Relaxed structures from a DFT study of the aqueous cleavage of the Sn-O bond of Sn(OH)3-OSn(OH)3 (a cluster model of SnO2) by water; 4 further explicit waters, hydrolysis

They can include metastable forms and fragments. Learned potentials proposed many of the starting structures.

The products' complex (16 H, 12 O and 2 Sn atoms, singlet), relaxed in B3LYP-D4 in a continuum of water:
30
pbc="F F F"
O 1.056 -1.421 -0.689
Sn 1.518 0.389 -1.579
O 1.612 1.074 0.366
O 1.564 -0.56 -3.386
O 2.436 2.11 -2.167
Sn -1.955 -0.293 1.818
O -3.847 -0.574 1.145
O 0.147 0.108 2.132
O -2.297 1.139 3.213
O -1.766 -1.915 3.022
O 3.695 -0.351 -1.201
O -0.441 1.044 -1.74
O -1.812 1.267 0.329
O -1.27 -1.593 0.224
H 1.174 -2.157 -1.309
H -1.91 -1.658 3.946
H 1.832 0.047 -4.093
H -4.222 -1.376 1.542
H 0.626 -0.656 2.492
H 3.777 -1.319 -1.15
H 2.518 2.152 -3.132
H 0.744 0.524 1.365
H -0.292 -1.504 -0.155
H 4.324 -0.069 -1.886
H -0.929 0.578 -2.437
H -3.251 1.298 3.296
H -1.224 1.141 -0.543
H -1.593 2.136 0.703
H 1.656 2.041 0.417
H -1.871 -1.601 -0.54

The reactants' complex (16 H, 12 O and 2 Sn atoms, singlet), relaxed in B3LYP-D4 in a continuum of water:
30
pbc="F F F"
O 2.181 -2.558 2.032
Sn 1.444 -0.955 1.055
O 2.233 -1.271 -0.809
O -0.272 -2.145 0.433
O 0.49 0.708 0.166
Sn -0.797 1.048 -1.546
O 0.21 2.777 -1.919
O -1.83 1.171 -3.292
O -2.184 1.809 -0.237
O -1.597 -0.824 -1.205
O -2.156 0.6 2.139
O 2.869 0.215 1.877
O 0.821 -0.091 -2.594
O 0.087 -0.528 2.753
H 1.669 -3.357 1.832
H -1.72 -1.313 -2.033
H -0.849 -2.433 1.159
H 0.92 2.905 -1.271
H -1.597 1.982 -3.77
H -2.17 1.053 1.244
H 0.285 1.378 0.838
H -0.873 -1.63 -0.266
H 0.502 0.017 3.444
H -2.875 -0.048 2.113
H 2.827 1.115 1.516
H -2.075 2.767 -0.133
H 1.425 -0.599 -1.938
H 1.402 0.486 -3.116
H 2.424 -2.207 -0.974
H -0.795 -0.074 2.504
